Simulation summary

## TaFe4In (F-43m), neutral In-on-Ta antisite, 24-atom cell
r2SCAN meta-GGA results
average nearest-neighbor outward relaxation at the defect site: 0.026 angstrom
largest atomic shift in the host crystal: 0.031 angstrom

## IrPdNi2Si2 (P4mm, tetragonal), neutral nickel antisite on the palladium site, 24-atom cell
r2SCAN meta-GGA results
average nearest-neighbor outward relaxation at the defect site: -0.042 angstrom
largest atomic shift in the host crystal: 0.088 angstrom